Simulation summary

Q: What does RPBE ΔSCF on r2SCAN+rVV10 geometries give for a C atom (in CH3; bonded to 3 H, and to 3 Co of the surface) of reacted ZnMe2 (split into CH3Zn (on Co) and CH3 (on Co)) on bare Co(0001) slab (1.19 nm⁻² coverage) (remark: its lab check passed, but had no case like this; other products may be lower)?
A: The C 1s binding energy (referenced to the Fermi level, calibrated to one measured line) is 283.86 eV.

Task: estimate the r2SCAN molecular dynamics result for one impact of a neutral 25 eV Ar atom on clean Ge(100)-p(2×2) with buckled dimers (0° incidence, line of flight 1.00 Å from Ge located 1.6 Å under the top and 1.57 Å from Ge located 3.0 Å under the top, surface temperature 0 K, depths relative to the host's highest atom, below positive) (remark: one trajectory, not a mean).
Answer: projectile KE after 1.2 fs 25.03 eV, projectile KE after 7.1 fs 24.99 eV, projectile KE after 13 fs 24.64 eV, projectile KE after 19 fs 23.14 eV, projectile KE after 25.4 fs 18.84 eV and projectile KE after 32.9 fs 11.26 eV